DFT results

| Crystal | Symmetry | Method | Speed of sound (longitudinal, polycrystalline) [km/s] | Isotropic aggregate V$_{S}$ [km/s] | Elastic Debye temperature θ$_{D}$ [K] | experimental value |
|---|---|---|---|---|---|---|
| HfMnCoRh | F$\bar{4}$3m | PET-OMat-S (machine-learned potential) | 4.634 | 2.433 | 329.3 | - |
| galena (PbS) | Fm-3m | PET-OMAD-S (machine-learned potential) | 3.354 | 1.808 | 203.5 | longitudinal speed of sound = 3460 m/s (NaCl type), transverse speed of sound = 1910 m/s (NaCl type), Debye temperature = 225 K (NaCl type, calorimetric) |
| NiIr7 | Fm-3m | PET-OMat-S (machine-learned potential) | 5.138 | 2.919 | 399.3 | - |
| YNi$_{4}$Ga | Cmmm | DFT-PBEsol | 5.649 | 3.020 | 420.9 | - |
| GaTaO$_{4}$ | F$\bar{4}$3m | MACE-MPA-0 (machine-learned potential) | 5.485 | 2.215 | 253.0 | - |
| ordered SrNi$_{2}$Si$_{0.5}$Ge$_{1.5}$ | Amm2 | DFT-PBEsol | 4.669 | 2.586 | 333.4 | - |
| ScNbCr4 | F-43m | MACE-MPA-0 (machine-learned potential) | 6.022 | 2.758 | 379.6 | - |
| LaAg$_{3}$Ga | Cm | DFT-PBEsol | 3.367 | 1.269 | 156.5 | - |
| WTaMo$_{4}$ | Cmmm | DFT-PBEsol | 5.807 | 3.082 | 409.5 | - |
| CuGa$_{5}$O$_{8}$ | F$\bar{4}$3m | MACE-MPA-0 (machine-learned potential) | 6.444 | 3.342 | 504.6 | - |
| AgAuGa$_{2}$Se$_{4}$ | P2/m | DFT-PBEsol | 1.661 | 0.924 | 99.29 | - |
| Zr$_{3}$Ru$_{6}$Sn$_{2}$Ge | Immm | DFT-PBEsol | 5.902 | 3.224 | 425.6 | - |
| Zr$_{6}$PtAg | Pm$\bar{3}$ | EAM (force field) | 3.959 | 1.499 | 181.2 | - |
| WRh$_{7}$ | Fm$\bar{3}$m | PET-MAD-S 1.6 (machine-learned potential) | 5.747 | 3.181 | 438.8 | - |
| LiOsCl$_{6}$ | P$\bar{1}$ | DFT (r2SCAN) | 3.007 | 1.756 | 204.5 | - |
| BeMg3SeTeS2 | Cm | DFT-PBEsol | 5.027 | 2.448 | 286.2 | - |